DFT results

We ran rev-vdW-DF2 on PdCrSe4 (P2/m) (spins alternating (100) planes) and found that its net moment is 0.00 μB/atom.
When KAgTlAlS₄ (I-4) is calculated with WC, the hole mass (harmonic mean over directions) is 1.254 m_e.